Simulation summary

formula; symmetry; functional; volume [Å³ per atom]
La₂MnVO₆; R3̄, #148; r2SCAN+rVV10; 12
ThAsNSe₂; P2₁/m, #11; r²SCAN; 24